Calculated properties

[DFT (r2SCAN)] LaZn₂Ga₂ (#139): mass density = 6.98 g/cm³, formation energy with respect to competing phases = -25 meV atom⁻¹, cohesive energy per atom = 3.10 eV/atom, N(E_F) = 0.26 per eV per atom
[r2SCAN+rVV10] Cd4AsSe2Cl (Pm): largest principal effective mass of holes = 9.89 m_0, splitting between the top two valence bands at the VBM = 0.07 eV, smallest vertical gap to the next band up among states near the conduction band edge = 1.53 eV, minimum energy spacing between the highest and second-highest valence bands near the band edge = 0.01 eV, abs(E_c↑ − E_c↓) = 0.00 eV, energy separation between the VBM and the opposite-spin valence band edge = 0.00 eV
[r2SCAN+rVV10] Zr2SiAs3 (P-4m2): mass density = 6.55 g/cm³, formation energy with respect to competing phases = 17 meV atom⁻¹, cohesive energy per atom = 5.26 eV/atom, N(E_F) = 0.26 per eV per atom
[DFT (r2SCAN)] Cs₂BiReO₆ (#146): mass density = 6.09 g/cm³, formation energy with respect to competing phases = 114 meV atom⁻¹, cohesive energy per atom = 4.54 eV/atom
[DFT (PBEsol)] SrLaAlO₄ (#107): PBEsol (∂P/∂T)_V at room temperature = 5.01 MPa/K
[BSE on r2SCAN] Li(NH₃)I (#36): Li K-edge linear dichroism = 6.74 Mb, Bethe-Salpeter exciton binding energy E_b of the first Li 1s absorption peak = 1.0 eV
[DFT (r2SCAN)] NaZnGe (P63/mmc): formation energy per atom = -0.07 eV/atom
[r2SCAN+rVV10, from the Fermi surface] Ho₂CuSb₄ (#49): mean free-carrier plasma frequency ω_pl = 4.86 eV
[r2SCAN+rVV10] TlAuS2 (I-42d): magnetic moment per atom = 0.00 μ_B/atom
[DFT (r2SCAN)] LiAg2H3S3 (Cm): magnetic moment per atom = 0.00 μ_B/atom
[DFT (r2SCAN)] delafossite CuRhO₂ (#166) (remark: without LO-TO splitting): highest optical phonon frequency at Γ = 695 cm-1
[r2SCAN+rVV10] Rb2LiAlH6 (R-3m): mass density = 2.66 g/cm³, formation energy with respect to competing phases = -22 meV atom⁻¹, cohesive energy per atom = 2.48 eV/atom